{"formula": "Ni3Mo2O8(TeO3)", "sg": "C2/m, monoclinic", "xc": "r2SCAN+U", "11 component of the elastic stiffness tensor in Voigt notation [GPa]": 189, "12 component of the elastic stiffness tensor in Voigt notation [GPa]": 88.9, "13 component of the elastic stiffness tensor in Voigt notation [GPa]": 67.3, "22 component of the elastic stiffness tensor in Voigt notation [GPa]": 189, "23 component of the elastic stiffness tensor in Voigt notation [GPa]": 66.2, "33 component of the elastic stiffness tensor in Voigt notation [GPa]": 156}
{"formula": "CdThMo3O12", "sg": "P63/m", "xc": "r2SCAN meta-GGA", "nearest-neighbour bond length d(Mo–O) [Å]": 1.75, "nearest-neighbour bond length d(Cd–O) [Å]": 2.31, "nearest-neighbour bond length d(Th–O) [Å]": 2.45}
{"formula": "ScCu5Al2", "sg": "P4/mmm, tetragonal", "xc": "r2SCAN meta-GGA", "lightness (L*)": 77, "a* (CIELAB colour)": 4, "CIELAB b*": 3, "CIE 1976 a,b chroma": 5}
{"formula": "La4Ir2Ag5", "sg": "P2/m, monoclinic", "xc": "r2SCAN meta-GGA", "heat of formation [eV/atom]": -0.42}
{"formula": "BaY3(BO3)4", "sg": "R32", "xc": "r2SCAN meta-GGA", "avg. Bader charge (Ba) [e]": 1.66, "avg. Bader charge (Y) [e]": 2.32, "avg. Bader charge (B) [e]": 2.42, "avg. Bader charge (O) [e]": -1.53}
{"formula": "Ti10Sb6P", "sg": "P-31m", "xc": "r2SCAN meta-GGA", "unscreened Drude ħω_p [eV]": 2.00, "lowest-energy plasmon [eV]": 18.09, "solar absorptance α_s (opaque) [%]": 46, "T_lum (film thickness 10 nm) [%]": 31, "hyperbolic spectral bandwidth Δ(ħω) [eV]": 0.00, "⟨ε_2^inter⟩ (800–2500 nm)": 41}
{"formula": "Tl3Pb2CrSe6", "sg": "C2/m, monoclinic", "xc": "r2SCAN+rVV10", "DOS at E_F with SOC [per eV per atom]": 0.33}
{"formula": "MgPt2", "sg": "I41/amd, tetragonal", "xc": "r2SCAN meta-GGA", "average Bader volume of Mg [Å³]": 5.1, "average Bader volume of Pt [Å³]": 20.5}